{"formula": "product complex of the gas-phase protolysis Sc(Me-amd)3 + HI → Sc(Me-amd)2I + HMe-amd", "case": "singlet; HMe-amd: N,N'-dimethylacetamidine, Me-amd: N,N'-dimethylacetamidinate", "xc": "ωB97X-D3(BJ)", "H–N distance (bond formed in the reaction) [Å]": 1.02, "hydrogen-nitrogen bond order from Mayer analysis for the bond that the reaction forms": 0.91}